Compound  Symmetry  Case  Method  Remark  ΔE_sub [eV]
trigonal Zn2CaSb2  P-3m1  Ag_Ca, 1/6 substitution  PBE  -  2.81
rhombohedral ordered InP0.75As0.25  R3m  Pb_In (site 3 of 4), 1/16 substitution  WC  doubtful: it includes the strain energy of another functional's geometry  1.36
orthorhombic ordered Ga0.25Al0.75  Cmmm  Si_Al (next to 8 Al and 4 Ga), 1/24 substitution  SevenNet-0 (machine-learned potential)  -  0.38
monoclinic ordered In0.2Ga0.8As  Cm  Sb_As (site 2 of 5), 1/15 substitution  vdW-DF-cx  doubtful: it includes the strain energy of another functional's geometry  0.70
cubic NiBe4Si  F-43m  Zn_Be, 1/16 substitution  PBEsol  doubtful  1.00
GeSi2  P-3m1  P substituting for Ge, under +1% of biaxial strain in the (0001) plane ({111} on the underlying cubic axes), 1 in 8  PBEsol  -  0.33
monoclinic ordered WGe0.5Si1.5  P2/m  Zn_Ge, 1/4 substitution  LAK  doubtful: it includes the strain energy of another functional's geometry  0.17
trigonal SnGe5  P3m1  Mn_Sn, 1/4 substitution  PET-OMat-S (machine-learned potential)  -  1.10
orthorhombic Ti3TaSi4  Pmmm  Nb_Ta, 1/4 substitution  vdW-DF-C09  doubtful: it includes the strain energy of another functional's geometry  -0.24
GeSe2  P-3m1  Cr substituting for Ge, 1 in 9  SevenNet-0 (machine-learned potential)  doubtful: it includes the strain energy of another functional's geometry  -0.64
15R-SiC  R3m  N_C (site 4 of 5), 1/20 substitution  PBE+D3(BJ)  doubtful: it includes the strain energy of another functional's geometry  -0.24
trigonal ordered Ge0.25Si0.75  P3m1  P_Si (site 5 of 9), 1/27 substitution  MACE-MPA-0 (machine-learned potential)  -  -0.05
hcp Re  P63/mmc  Mo substituting for Re, 1 in 36  PBEsol  -  0.52
tetragonal Cu2LaSi2  I4/mmm  Co_Cu, 1/10 substitution  PBE  -  -0.10
monoclinic Zr8C3N5  Cm  B_C (site 2 of 3), 1/9 substitution  PET-OMAD-S (machine-learned potential)  -  0.99
cubic perovskite SnBaO3  -  K_Ba, 1/8 substitution  PBEsol  doubtful: it includes the strain energy of another functional's geometry  4.32